[PET-MAD-S 1.6 (machine-learned potential)] Sn2STe (space group Cm), -1% uniaxial strain along [100]: energy relative to the unstrained cell = 0.211 meV/atom, uniaxial stress, positive in tension = -0.223 GPa
[GFN1-xTB (tight binding)] Ti₃CN₂ (space group Immm, no. 71), (010) plane strained biaxially by -2.4%: energy relative to the unstrained cell = 15.13 meV/atom, mean in-plane stress, positive in tension = -11.43 GPa
[SevenNet-0 (machine-learned potential)] AlNiNa₂F₇ weberite, strained +1.2% in shear between [100] and [001]: energy relative to the unstrained cell = 0.154 meV/atom, shear stress = 0.335 GPa
[GGA-PBEsol] SnHfGe₄Si₂O₁₆ (space group Cm, no. 8), (100) plane strained biaxially by -2%: energy relative to the unstrained cell = 13.09 meV/atom, mean in-plane stress, positive in tension = -10.38 GPa
[CHGNet 0.3.0+D3(BJ) (machine-learned potential)] Ta₂O₅ (space group Pmmn, no. 59), (100) plane strained biaxially by -0.5%: energy relative to the unstrained cell = 0.792 meV/atom, mean in-plane stress, positive in tension = -1.887 GPa
[DFT-LDA] 2H-MoTe2 (space group P63/mmc), -1% biaxial strain in the (0001) plane: energy relative to the unstrained cell = 2.614 meV/atom, mean in-plane stress, positive in tension = -1.716 GPa
[PBE+D3(BJ)] WTiLi₂F₁₂ (space group R3̄m, no. 166), (0001) plane strained biaxially by +3%: energy relative to the unstrained cell = 3.844 meV/atom, mean in-plane stress, positive in tension = 1.664 GPa
[PET-MAD-S 1.6 (machine-learned potential)] Ir₂CoHfSi₄ (space group Pm, no. 6), (001) plane strained biaxially by +3%: energy relative to the unstrained cell = 20.02 meV/atom, mean in-plane stress, positive in tension = 7.200 GPa
[r2SCAN meta-GGA] Nb2O5 (space group Pbam), -1.5% biaxial strain in the (001) plane: energy relative to the unstrained cell = 2.274 meV/atom, mean in-plane stress, positive in tension = -1.430 GPa
[optB88-vdW] 1T-HfSe₂ (space group P3̄m1, no. 164), strained +1.5% in shear between [112̄0] and [0001]: energy relative to the unstrained cell = 0.180 meV/atom, shear stress = 0.155 GPa
[SevenNet-0 (machine-learned potential)] Zn2SSe (space group P3m1), -2.4% biaxial strain in the (0001) plane: energy relative to the unstrained cell = 9.761 meV/atom, mean in-plane stress, positive in tension = -3.036 GPa
[MACE-MPA-0 (machine-learned potential)] NbTa₂TiC₄ (space group P2/m, no. 10), +0.8% uniaxial deformation along [010]: energy relative to the unstrained cell = 1.064 meV/atom, uniaxial stress, positive in tension = 3.869 GPa
[GGA-PBE] ordered CsCl₀.₅Br₀.₅ (space group C2/m, no. 12), (001)-plane biaxial strain: +1.6%, cell clamped out of plane: energy relative to the unstrained cell = 1.656 meV/atom, mean in-plane stress, positive in tension = 0.393 GPa
[PET-MAD-S 1.6 (machine-learned potential)] ordered Sc₀.₈Al₀.₂N (space group R3̄m, no. 166), -2.4% uniaxial deformation along [0001]: energy relative to the unstrained cell = 8.413 meV/atom, uniaxial stress, positive in tension = -10.55 GPa
[PET-OMAD-S (machine-learned potential)] Mn₂La₂I (space group P6̄m2, no. 187), strained +4.5% in shear between [11̄00] and [0001]: energy relative to the unstrained cell = 5.089 meV/atom, shear stress = 1.539 GPa
[GGA-PBE] TiSi₂O₆ (space group C222, no. 21), strained +4.5% in shear between [001] and [100]: energy relative to the unstrained cell = 2.151 meV/atom, shear stress = 1.092 GPa
[GGA-PBEsol] rhombohedral GaLaO₃, (0001) plane strained biaxially by +1.5%: energy relative to the unstrained cell = 5.641 meV/atom, mean in-plane stress, positive in tension = 5.335 GPa
[GGA-PBE] AlCuI₄, sheet, under an in-plane biaxial strain of +0.5%: energy relative to the unstrained cell = 0.289 meV/atom, mean in-plane stress, positive in tension = 0.200 N/m
[GGA-PBEsol] ZnMgGeO₄ (space group Imma, no. 74), -1% uniaxial deformation along [100]: energy relative to the unstrained cell = 0.839 meV/atom, uniaxial stress, positive in tension = -2.386 GPa
[SevenNet-0 (machine-learned potential)] GeSe, sheet, under an in-plane biaxial strain of +1.5%: energy relative to the unstrained cell = 2.407 meV/atom, mean in-plane stress, positive in tension = 0.569 N/m
[GGA-PBE] SnTiBa₂O₆ (space group P4/mmm, no. 123), (001) plane strained biaxially by -2%: energy relative to the unstrained cell = 11.12 meV/atom, mean in-plane stress, positive in tension = -6.569 GPa
[GGA-PBE] B20 RuGe (space group P213), +2% biaxial strain in the (111) plane, other dimensions held: energy relative to the unstrained cell = 13.31 meV/atom, mean in-plane stress, positive in tension = 7.456 GPa
[GGA-PBE] ordered Ga₀.₈₇₅Al₀.₁₂₅As (space group Cm, no. 8), (100) plane strained biaxially by +2%: energy relative to the unstrained cell = 8.109 meV/atom, mean in-plane stress, positive in tension = 2.603 GPa
[HSE06 hybrid DFT] AlCuCl₄ (space group P2/m, no. 10), -1.2% uniaxial deformation along [100] (remark: doubtful: it includes the strain energy of another functional's geometry): energy relative to the unstrained cell = 2.643 meV/atom